DFT results

- the aqueous equilibrium [Mn(H2O)6]²⁺ + C2H7NO ⇌ [Mn(C2H7NO)(H2O)4]²⁺ + 2 H2O, ligand, in any protonation state: ethanolamine: ωB97M-V/SMD//B3LYP-D4 with 12 explicit outer waters (remark: this method missed its lab check; the method's mean absolute error on like measurements is 1.8 log units; a structure keeps a stray imaginary mode) log10 of the binding constant at 25 °C 3.0, standard Gibbs energy of reaction at 25 °C -17.2 kJ/mol
- formation of [Cu(CH₂N₅)(H₂O)₅]⁺ from [Cu(H₂O)₆]²⁺ and CH₂N₅⁻ with release of H₂O in aqueous solution, ligand, in any protonation state: 5-aminotetrazolate: r²SCAN-D4/SMD//B3LYP-D4 with no outer waters (remark: the same calculation in ωB97M-V/SMD missed its lab check; the method's mean absolute error on like measurements is 8.8 log units) log10 of the binding constant at 25 °C 9.9
- [Cr(H₂O)₆]³⁺(aq) + C₂H₈N₂(aq) ⇌ [Cr(C₂H₈N₂)(H₂O)₄]³⁺(aq) + 2 H₂O, ligand, in any protonation state: ethylenediamine: r²SCAN-D4/SMD//B3LYP-D4 with no outer waters (remark: the same calculation in ωB97M-V/SMD missed its lab check; the method's mean absolute error on like measurements is 8.8 log units) log10 of the binding constant at 25 °C 18.4
- reaction of [In(H₂O)₆]³⁺ with C₂H₂N₃⁻ in water to give [In(C₂H₃N₃)(OH)(H₂O)₄]²⁺ and H₂O, ligand, in any protonation state: 1,2,4-triazole: ωB97M-V/SMD//B3LYP-D4 with 12 explicit outer waters plus a DLPNO-CCSD(T) correction found without them (remark: the same calculation in ωB97M-V/SMD missed its lab check; the method's mean absolute error on like measurements is 2.3 log units) log10 of the binding constant at 25 °C 8.3
- formation of [In(CH₄N₂S)(H₂O)₅]³⁺ from [In(H₂O)₆]³⁺ and CH₄N₂S in water with loss of H₂O, ligand, in any protonation state: thiourea: r²SCAN-D4/SMD//B3LYP-D4 with 12 explicit outer waters (remark: the same calculation in ωB97M-V/SMD missed its lab check; the method's mean absolute error on like measurements is 1.9 log units; a structure keeps a stray imaginary mode) log10 of the binding constant at 25 °C 0.7
- anation of aqueous [CoCl₂(H₂O)₄] by Cl⁻ to give [CoCl₃(H₂O)₃]⁻ and H₂O: ωB97M-V/SMD//B3LYP-D4 with no outer waters (remark: this method missed its lab check; the method's mean absolute error on like measurements is 8.1 log units) log10 of the binding constant at 25 °C 4.1, standard Gibbs energy of reaction at 25 °C -23.6 kJ/mol
- the aqueous equilibrium [Zn(H2O)6]²⁺ + C3H6NO3⁻ ⇌ [Zn(C3H6NO3)(H2O)4]⁺ + 2 H2O, ligand, in any protonation state: L-serinate: DLPNO-CCSD(T)/CBS//B3LYP-D4 plus ωB97M-V/SMD solvation with no outer waters (remark: the same calculation in ωB97M-V/SMD missed its lab check; the method's mean absolute error on like measurements is 9.5 log units) log10 of the binding constant at 25 °C 12.9
- complexation equilibrium [Cu(C₆H₄O₂)(H₂O)₂](aq) + C₆H₄O₂²⁻(aq) ⇌ [Cu(C₆H₄O₂)₂]²⁻(aq) + 2 H₂O, ligand, in any protonation state: catecholate: PBE0-D3(BJ)/SMD//B3LYP-D4 with 12 explicit outer waters (remark: the same calculation in ωB97M-V/SMD missed its lab check; the method's mean absolute error on like measurements is 2.2 log units; a ligand is largely a radical, so the oxidation state is only formal) log10 of the binding constant at 25 °C 15.3
- the aqueous equilibrium [Ir(NH3)5(H2O)]³⁺ + NH3 ⇌ [Ir(NH3)6]³⁺ + H2O: ωB97M-V/SMD//B3LYP-D4 with 12 explicit outer waters plus a DLPNO-CCSD(T) correction found without them (remark: the same calculation in ωB97M-V/SMD missed its lab check; the method's mean absolute error on like measurements is 2.3 log units) log10 of the binding constant at 25 °C 8.4
- aqueous equilibrium [CeF5(H2O)2]⁻ + F⁻ ⇌ [CeF6]²⁻ + 2 H2O: r²SCAN-D4/SMD//B3LYP-D4 with 12 explicit outer waters (remark: the same calculation in ωB97M-V/SMD missed its lab check; the method's mean absolute error on like measurements is 1.9 log units) log10 of the binding constant at 25 °C -1.8
- binding of Cl⁻ to [AuCl(H₂O)₃]²⁺ in aqueous solution to form [AuCl₂(H₂O)₂]⁺ and H₂O: ωB97M-V/SMD//B3LYP-D4 with no outer waters (remark: this method missed its lab check; the method's mean absolute error on like measurements is 8.1 log units) log10 of the binding constant at 25 °C 25.4, standard Gibbs energy of reaction at 25 °C -144.7 kJ/mol
- the aqueous equilibrium [Ga(H2O)6]³⁺ + C3H5O3⁻ ⇌ [Ga(C3H5O3)(H2O)4]²⁺ + 2 H2O, ligand, in any protonation state: L-lactate: ωB97M-V/SMD//B3LYP-D4 with 12 explicit outer waters plus a DLPNO-CCSD(T) correction found without them (remark: the same calculation in ωB97M-V/SMD missed its lab check; the method's mean absolute error on like measurements is 2.3 log units) log10 of the binding constant at 25 °C 8.7